Computed values

Calculations on La4GeN3 (P21/m) with r2SCAN yield a magnetic moment per atom of 0.00 Bohr magnetons per atom. With r2SCAN+rVV10, we obtain for NaSrSc2Zn6 (R3m) a magnetic moment per atom of 0.00 Bohr magnetons per atom. With r2SCAN+rVV10, we obtain for Nb(SeO3)F3 (R-3) a magnetic moment per atom of 0.00 Bohr magnetons per atom. Calculations on HoTi31C31H (Cm) with r2SCAN (remark: 4f moments left out) yield a magnetic moment per atom of 0.00 Bohr magnetons per atom. Calculations on HfZr2Al12C12 (P3m1) with r2SCAN yield a magnetic moment per atom of 0.00 Bohr magnetons per atom. With PBEsol, we obtain for ScHf7TiN11 (Cm) a magnetic moment per atom of 0.00 Bohr magnetons per atom. Calculations on Ga2Ge2O7 (C2/m) with PBEsol yield a magnetic moment per atom of 0.00 Bohr magnetons per atom. Calculations on Sc2TeSe2 (Immm) with r2SCANh yield a magnetic moment per atom of 0.00 Bohr magnetons per atom. Calculations on Mn2As (Pm) with r2SCAN (remark: the magnetic order is undecided) yield a magnetic moment per atom of 0.00 Bohr magnetons per atom. Calculations on CsThAgPo3 (Cmcm) with r2SCAN+rVV10 yield a magnetic moment per atom of 0.00 Bohr magnetons per atom. Calculations on HfTe2 (Fd-3m) with r2SCAN+rVV10 yield a magnetic moment per atom of 0.00 Bohr magnetons per atom. With r2SCAN, we obtain for WO3 (P212121) a magnetic moment per atom of 0.00 Bohr magnetons per atom. Calculations on Lu6Mg3O2N2Se6F2 (P-1) with r2SCAN+rVV10 yield a magnetic moment per atom of 0.00 Bohr magnetons per atom. With r2SCAN+D4, we obtain for WTe2S2O15 (P-1) a magnetic moment per atom of 0.00 Bohr magnetons per atom. Calculations on AuSeO3 (P-1) with optB86b-vdW yield a magnetic moment per atom of 0.00 Bohr magnetons per atom. Calculations on TbIr3B2 (P6/mmm) with r2SCAN (remark: 4f moments left out) yield a magnetic moment per atom of 0.00 Bohr magnetons per atom.